Calculations on Ta at the Σ9 (114)[1-10] symmetric tilt grain boundary in fcc Ir (substituting for Ir, 0.8 solute atoms per nm²) with r2SCAN + Landauer transport (remark: this method missed its lab check on pure metals' clean boundaries; a lower structure may exist; may not be converged) yield an additional specific resistance due to the solute of 0.036 fΩ m², a resistance-area product of 0.586 fΩ m², a mean electron reflectivity of 54.5 % and an area-normalised Landauer conductance, G/A of 0.9298 ×10¹⁵ S/m².